Simulation summary

We ran PBEsol + non-self-consistent spin-orbit coupling on rescaled r²SCAN geometries on a freestanding 0.68-nm-thick (112)-oriented thin film of niobium arsenide in I4₁md (6 atomic layers thick, inequivalent surfaces, Nb-terminated top covered by an ordered oxygen overlayer at 3.2 atoms nm⁻²) (remark: functionals differ widely on its moments) and found that its Fermi-level DOS normalized per conductor atom is 0.744 states/(eV atom).
We ran RPBE-D3//r²SCAN+rVV10 on B₂H₆ on the clean rutile SnO₂(110) surface (coverage 0.78 per nm², reacted: split into B2H5 (on O) and H (on O), 2 B-H bonds opened) (remark: not checked against measurements; electrons probably enter the slab's conduction band, so it's sensitive to the cell and method; depends on the slab's thickness; other products may be lower) and found that its reactive adsorption energy E_ads vs. gas-phase adsorbate (more negative = stronger binding) is -3.52 eV.
When an isolated slab with 8 metal-atom layers built from bulk ferroelectric Pca21 ZrO₂ in the (101) orientation (top and bottom surfaces each with 5 adsorbed H₂O per 37 Å² cell, polar direction c) is calculated with r²SCAN+rVV10 (remark: not checked against measurements; it may have no barrier to the lower form; only metastable), the cation layer 7–8 spacing change vs. bulk (layer 1 at the positive polar face) is 1.3 %.
When a defect pair of hafnium at the germanium position and fluorine at the oxygen position in alpha-quartz germanium dioxide (charge 0, spin 1/2, about C1 symmetry, nucleus: Ge with 3 O at 1.75 to 1.77 Å, with the most spin) is calculated with DFT-HSE06 (remark: this charge is never the stable one; the isotropic part lacks core polarization), the ⁷³Ge Fermi contact hyperfine interaction is -538 MHz and the b(⁷³Ge) (hyperfine tensor with A∥ = a + 2b) is -19.1 MHz.
We ran rev-vdW-DF2 on RuCl₂(CO)₃* → RuCl(CO)₃* + Cl* on Al/Ru-terminated RuAl(110) (remark: this method puts whole depositions too far uphill) and found that its reaction energy relative to isolated adsorbed species, without coadsorbate interactions is -0.77 eV.
When N diffusion along the coincidence interface between Rh (111) and the O-terminated (0001) face of α-quartz SiO₂ (13:4 surface unit cells, twist angle 13.9°, in-plane strain in SiO₂ of -1.5% and -1.5%) is calculated with DFT-r2SCAN (remark: this method missed its lab check; an idealized interface), the energy of substitutional N relative to the lowest-energy N configuration there is 0.53 eV.
We ran r²SCAN ΔSCF on a defect pair of hydrogen at an interstitial site and carbon at the boron position in c-boron nitride (charge -2, atom: B with 3 N at 1.46 to 1.60 Å and 1 C at 1.59 Å, 1.6 Å from the defect) (remark: such values missed their lab check, which had only other elements) and found that its B 1s core-electron binding energy shift (ΔCEBE) relative to the pristine lattice is -2.86 eV, its initial-state contribution to the B 1s core-level shift relative to the perfect crystal is -2.74 eV and its screening contribution to the B 1s binding-energy shift with respect to the pristine crystal is -0.12 eV.
We ran CCSD(T)//ωB97X-D3(BJ) on the reaction RuOF₄ + CH₃CH(CH₃)OH → RuO(CH₃CH(CH₃)O)F₃ + HF in the gas phase (remark: the same calculation in ωB97M-V missed its lab check on activation energies; its basis overbinds saddles with such heavy atoms, so the barrier is probably too low) and found that its activation enthalpy at 298 K relative to the separated reactants on the singlet surface is -29.3 kJ/mol.
When a surface O atom (bonded to H and Ge, and to In of the adsorbate; 1.1 Å below the adsorbate-free surface's top heavy atom) beside reacted InMe3 (split into C2H6In (on O) and CH3 (on Ge)) on dimerized Ge(100) (2×1) fully covered by OH/H pairs, one per dimer, with the OH groups in line along one side of the row (adsorbate coverage of 0.78 per nm²) is calculated with HSE06 ΔSCF on r²SCAN+rVV10 geometries (remark: its lab check passed, but had no case like this; other products may be lower), the binding energy Eb of the oxygen 1s level with respect to the vacuum level of the surface without adsorbates (calibrated to one measured line) is 535.57 eV.
We ran DFT-PBEsol on the band of the O-H stretch of hydrogen-bonded OH bonded to Ga and In (one mode per cell) at the reacting site after the step O-H* + HfCl4 → O-HfCl3* + HCl on amorphous InGaZnO₄ surface carrying 6.9 × 10¹⁴ OH/cm² (1.2 nm² surface cell) (remark: not checked against measurements; one small patch, and a learned potential made the glass; the product may have lower forms; rough, from few k-points) and found that its infrared intensity per cell, sum of the two in-plane polarizations is 2600 km/mol.
We ran rev-vdW-DF2 on N₂H₄(ads) → NH₂NH(ads) + H(ads) on Ru(101̄5) at a PhEt precoverage of 1.8 nm⁻² (1.69 nm² cell, PhEt: ethylbenzene) (remark: this method missed its lab check on clean surfaces' barriers; any barrier to entering the layer is left out) and found that its energy of the activated complex relative to the reactant in the gas phase is -0.81 eV.
We ran HSE06-D3(BJ)//r²SCAN+rVV10 with a CCSD(T) cluster correction on the reaction N-H* + BCl3 → N-BCl2* + HCl (first ligand exchange) on α-cristobalite SiO₂(101) functionalized with 4.9 NH₂ groups per square nanometer (cell area 1.63 nm²) (remark: not checked against measurements; the surface is metastable, as it has a lower form) and found that its pre-reaction adsorption energy (negative = energetically favorable) is -1.67 eV, its reaction energy from separated reactants to separated products is -0.69 eV, its ΔE_rxn from separated reactants to products still adsorbed on the surface is -1.06 eV and its gaseous product desorption energy is 0.38 eV.
When the reaction Rh(hfac)(CO)2* → Rh(CF3C(O)CC(CF3)O)(CO)2* + H* on Rh(211) precovered with 10.1 H per nm² (1.78 nm² cell, hfac: hexafluoroacetylacetonate) is calculated with r²SCAN+rVV10//rev-vdW-DF2 (remark: the same calculation in rev-vdW-DF2 missed its lab check on clean surfaces' barriers; the barrier may be far too high, as the path may not begin at the reactant's lowest pose; the slab's lower magnetic state isn't used), the barrier height from the adsorbed reactant to the transition state is 1.48 eV and the energy of the activated complex relative to the reactant in the gas phase is -2.39 eV.
When the recoil ejection of HfCl from the surface of amorphous HfO₂ surface with 6.7 nm⁻² OH, modified by OH→Cl replacement at 1.7 nm⁻² (outward-normal kick to the whole HfCl group incl. shared ligands, 6 Hf-O and 1 Cl-Hf bonds to the surface, Hf 3.57 Å below the highest atom, 1.19 nm² cell, 0 K, one trajectory, 13.71 eV recoil) is calculated with r²SCAN molecular dynamics (remark: may be off, as the trajectory didn't conserve energy well; a learned potential made the glass), the increase in potential energy at t = 14.8 fs is 2.00 eV, the increase in potential energy at t = 32.8 fs is 4.91 eV, the increase in potential energy at t = 53.8 fs is 6.98 eV, the increase in potential energy at t = 80.8 fs is 8.32 eV, the increase in potential energy at t = 112.3 fs is 9.18 eV and the increase in potential energy at t = 148.3 fs is 9.55 eV.
When the reaction SiH4* → SiH3* + H* on Si-terminated MnP-type RhSi(011) (axes b < a < c) precovered with 4.4 PF3 per nm² (supercell area of 1.58 nm²) is calculated with rev-vdW-DF2 (remark: this method missed its lab check on clean surfaces' barriers; any barrier to entering the layer is left out; no saddle was found on the path), the top of the proposed energy profile, with the gas-phase reactant as the zero of energy is -0.23 eV.
We ran optB86b-vdW on a bilayer of BiTeI (Te-Bi-I from the bottom) in AbC AbC stacking (stacking listed bottom to top, anions in uppercase) (remark: not checked against measurements; sensitive to the choice of valence shells) and found that its vdW gap d_vdW (atomic plane to atomic plane) is 3.165 Å.
We ran rev-vdW-DF2 on AlH3(N(CH3)3) adsorbed on Ir(111) precovered with 1.9 hfac per nm² (1.61 nm² cell, hfac: hexafluoroacetylacetonate) (remark: this method missed its lab check on clean surfaces; it may split as it lands) and found that its chemisorption or physisorption energy (negative if bound) is -4.89 eV.
When Ag on Zn's site next to Al on Zn's site in zinc-blende ZnS in F-43m (charge 0) is calculated with DFT-r2SCAN (remark: such values missed their lab check, which had only other elements), the initial-state S 2p core-level shift ΔEB with respect to the perfect crystal for the atom at 1.4 Å from the defect centre is -0.04 eV, the initial-state S 2p BE shift vs. the perfect crystal (avg. of 2 atoms, 3.0 Å from defect center) is 0.36 eV, the initial-state S 2p BE shift vs. the perfect crystal (avg. of 2 atoms, 3.1 Å from defect center) is -0.47 eV, the initial-state Zn 2p BE shift vs. the perfect crystal (avg. of 4 atoms, 3.3 Å from defect center) is 0.00 eV, the initial-state S 2p core-level shift ΔEB with respect to the perfect crystal for the atom at 4.0 Å from the defect centre is 0.38 eV and the initial-state S 2p core-level shift ΔEB with respect to the perfect crystal for the atom at 4.2 Å from the defect centre is -0.52 eV.
We ran r²SCAN+rVV10 on the band of the symmetric Mo-F stretch of F bonded to two Co and Mo (mixed with the symmetric Co-F stretch of F bonded to two Co and Mo; one mode per cell) at the reacting site after the step MoF6 → MoF5* + F* on Co(0001) with no preadsorbed species (0.8 nm² surface cell) (remark: not checked against measurements; the product may have lower forms) and found that its IIR per cell (E ⊥ surface) is 0.8 km/mol.
We ran DFT-HSE06 on iridium at the titanium position in rutile titanium dioxide (charge +3, spin 1, about D2h symmetry, nucleus: O with 3 Ti at 1.94 to 1.98 Å, 3.54 Å from the atom with the most spin, mean of 4 alike) (remark: the ground state is unsure) and found that its ¹⁷O isotropic hyperfine coupling constant is -1.46 MHz, its anisotropic part b of the ¹⁷O hyperfine interaction (A∥ = a_iso + 2b) is -0.62 MHz, its electric quadrupole interaction constant eQV_zz/h of O-17 is 1.80 MHz, its EFG asymmetry parameter η is 0.76, its site spin magnetisation (Voronoi-cell integration) is 0.011 electrons and its atomic p spin population ρp (PAW sphere) is 0.011 electrons.
When ClO⁻-mediated Ge–Ge bond oxidation of the Ge model cluster GeH(OH)₂–GeH₃ in water (stepwise oxidation mechanism, 3 additional explicit waters, etchant concentration 1 mol/L) is calculated with ωB97M-V/C-PCM//B3LYP-D4 (remark: this method missed its lab check), the reactant-complex free energy at 25 °C, referenced to the free reactants is 15.2 kJ/mol, the Gibbs free energy of the intermediate (adduct) relative to the separated reactants at 25 °C is 23.4 kJ/mol, the Gibbs energy of the second transition state relative to the separated reactants (Ge-O forms, Ge-Ge breaks and O-Cl breaks, 25 °C) is 74.1 kJ/mol and the Gibbs free energy of the product complex relative to the separated reactants at 25 °C is -356.9 kJ/mol.
We ran rev-vdW-DF2 on the reaction cyclo[CH2CH2CH2CH2CHCH]* → cyclo[CH2CH2CH2CHCHCH]* + H* on Pt(111) and found that its TS C···H distance (bond cleavage) is 1.54 Å, its rigid-slab imaginary frequency at the first-order saddle point, given as a positive number is 746 cm-1, its q_ads(TS), net Bader charge is 0.25 e and its change in forward activation energy on including zero-point energy is -0.17 eV.
We ran DFT-HSE06 on molybdenum at the zinc position in zinc oxide (charge +2, spin 1, about C3v symmetry, nucleus: O with 3 Zn at 2.03 Å and 1 Mo at 2.08 Å, 2.08 Å from the atom with the most spin) and found that its ¹⁷O isotropic hyperfine coupling constant is -0.08 MHz, its anisotropic part b of the ¹⁷O hyperfine interaction (A∥ = a_iso + 2b) is 3.18 MHz, its electric quadrupole interaction constant eQV_zz/h of O-17 is -1.18 MHz, its EFG asymmetry parameter η is 0.00, its site spin magnetisation (Voronoi-cell integration) is 0.083 electrons and its atomic p spin population ρp (PAW sphere) is 0.035 electrons.
When the aqueous cleavage of the Si-Si bond of SiF3-SiH2PH2 (a cluster model of phosphorus-doped silicon) by water (associative pathway in pure water, 3 extra explicit H2O) is calculated with ωB97M-V/SMD//B3LYP-D4 (remark: this method missed its lab check; the change with temperature is unreliable), the maximum Gibbs energy rise from the reactants or any minimum to a later transition state at 80 °C is 99.4 kJ/mol, the log10 of the Eyring rate constant per bond (s⁻¹) in pure water at 80 °C is -1.8, the maximum Gibbs energy rise from the reactants or any minimum to a later transition state at 160 °C is 112.5 kJ/mol and the log10 of the Eyring rate constant per bond (s⁻¹) in pure water at 160 °C is -0.6.